At the r2SCAN+rVV10 level, tetragonal Cs<sub>4</sub>OI<sub>2</sub> [I4/mmm] shows an E<sub>form</sub> of -1.55 eV atom⁻¹. At the r2SCAN level, Pm2Si2O7 [P21/c] shows an E<sub>form</sub> of -3.45 eV atom⁻¹. According to r2SCAN, for its lowest face, NiGe2 [Fm-3m] has a surface energy of 0.80 J m⁻² and a WF of 4.55 eV. At the HSE06, on the structure from r2SCAN+U level, triclinic MnTiGeO5 [#2] shows an ε<sub>inf</sub> of 4.16.